1. beta-brass (CuZn) (space group Pm-3m): LDA theoretical band gap 0.0 eV [experiment: band gap 0 eV (metallic, no gap)]